DFT results

bond scission in Mo(HBr)(NH)* to give Mo(NH)* and HBr* on a β-Mo2N(001) slab terminated by Mo and N atoms by harmonic transition-state theory on RPBE//rev-vdW-DF2 (remark: the program warned about an electronic state) -> log10 of the reverse reaction rate per site in s⁻¹ at unit coverages and 300 °C 9.9
surface reaction SiI3CH2CHCH2* → SiI2CH2CHCH2* + I* on the Si-terminated IrSi(011) surface (axes b < a < c) by harmonic transition-state theory on RPBE//rev-vdW-DF2 -> log10 of the reverse reaction rate per site in s⁻¹ at unit coverages and 300 °C -7.8, log10 of the reaction probability per gas-surface collision at 300 °C -13.8
Ir(C2H5)Cl2(ads) → IrCl2(ads) + C2H5(ads) on Ir(111) by harmonic transition-state theory on RPBE//rev-vdW-DF2 (remark: a bond is so stretched that an adsorbate may be little more than its pieces; only an estimate, as no saddle converged) -> log10 of the reverse reaction rate per site in s⁻¹ at unit coverages and 300 °C 5.2
MoOCl4(ads) → MoCl4(ads) + O(ads) on Si-terminated Mo5Si3(110) by harmonic transition-state theory on rev-vdW-DF2 (remark: this method missed its lab check on barriers; a bond is so stretched that an adsorbate may be little more than its pieces; it probably has a faster way to split; further bonds break past the saddle) -> log10 of the reverse reaction rate per site in s⁻¹ at unit coverages and 300 °C 1.0